compound & symmetry & system & lab value & theory & remark & formation energy [eV atom⁻¹] \\
\hline
rhombohedral InGaS2 & R3m & - & - & DFT (PBEsol) & doubtful: it includes the strain energy of another functional's geometry & -0.58 \\
trigonal CrHf2CN2 & P3m1 & - & - & PET-OMat-S (machine-learned potential) & - & -1.15 \\
triclinic YScTa2O8 & P1 & - & - & LAK & doubtful: it includes the strain energy of another functional's geometry & -3.52 \\
rhombohedral NiAl6 & R-3m & - & - & MACE-MPA-0 (machine-learned potential) & - & -0.13 \\
W3Si2Ge4 & Fmm2 & - & - & SevenNet-l3i5 (machine-learned potential) & - & -0.08 \\
orthorhombic Ga4AlP5 & Imm2 & - & - & DFT-LDA & doubtful: it includes the strain energy of another functional's geometry & -0.45 \\
cubic Ga4SbP3 & P-43m & - & - & r2SCAN meta-GGA & - & -0.39 \\
MnP-type PdGe & Pnma & - & - & SevenNet-0 (machine-learned potential) & - & -0.46 \\
monoclinic BAlAsSb & Cm & - & - & PET-OMat-S (machine-learned potential) & - & 0.18 \\
tetragonal MgY2Ge2 & P4/mbm & - & - & r2SCAN+rVV10 & doubtful: it includes the strain energy of another functional's geometry & -0.91 \\
Sn3S2Se4 & - & nanosheet & - & SCAN & doubtful: it includes the strain energy of another functional's geometry & -0.36 \\
monoclinic Sc3InGa2N6 & Cm & - & - & PET-OMat-S (machine-learned potential) & - & -0.91 \\
orthorhombic CdMg2HgSTe3 & Pmm2 & - & - & MACE-MPA-0 (machine-learned potential) & - & -0.66 \\
TaNbN2 & P321 & - & - & MACE-MPA-0 (machine-learned potential) & - & -1.00 \\
YScN2 & P4/nmm & - & - & DFT (PBE) & - & -1.77 \\
orthorhombic Si2CGe & Pmn21 & - & - & r2SCAN meta-GGA & - & 0.28 \\
orthorhombic Sc5In3N8 & Cmm2 & - & - & PET-MAD-S 1.6+D3(BJ) (machine-learned potential) & - & -1.44 \\
cubic ZrTa3C4 & Pm-3m & - & - & DFT-LDA & doubtful: it includes the strain energy of another functional's geometry & -0.73 \\
orthorhombic VMoWNbO8 & Pmmm & - & - & DFT (PBE) & doubtful: it includes the strain energy of another functional's geometry & -2.11 \\
delafossite YCuO2 & R-3m & - & - & MACE-MPA-0 (machine-learned potential) & - & -2.50 \\
orthorhombic MgCd2ZnO4 & Amm2 & - & - & r2SCAN+rVV10 & - & -1.69 \\
SnPt2S2Se4 & - & nanosheet & - & MACE-MPA-0+D3(BJ) (machine-learned potential) & - & -0.30 \\
orthorhombic In3GaN2As2 & Cmm2 & - & - & DFT (PBE) & - & 0.08 \\
rhombohedral GaAlNAs & R3m & - & - & DFT (PBE) & - & -0.31 \\
t-HfO2 & - & - & HfO2 (phase not stated): formation enthalpy -271 kcal/mol (298 K) & DFT (PBE) & - & -3.43 \\
rhombohedral Ca3La3Pb2 & R-3m & - & - & DFT (PBE) & doubtful: it includes the strain energy of another functional's geometry & -0.34 \\
rhombohedral GeSb2Se2Te2 & R3m & - & - & DFT-LDA & doubtful: it includes the strain energy of another functional's geometry & -0.14 \\
orthorhombic Bi2TaSbO8 & Immm & - & - & DFT (PBE) & - & -1.67 \\
orthorhombic SbSeI & Pnma & - & formation enthalpy -22.3 kcal/mol, or -0.322 eV/atom (vapour pressure measurement) & r2SCAN meta-GGA & doubtful: it includes the strain energy of another functional's geometry & -0.42 \\
trigonal PtNi2Si6 & P-3m1 & - & - & DFT (PBEsol) & doubtful: it includes the strain energy of another functional's geometry & -0.41 \\
alpha-SnO & P4/nmm & - & formation enthalpy -280.7 kJ/mol (298 K) & MACE-MPA-0 (machine-learned potential) & doubtful: it includes the strain energy of another functional's geometry & -1.40 \\
monoclinic Cu3In2AlO6 & C2/m & - & - & MACE-MPA-0 (machine-learned potential) & - & -1.56 \\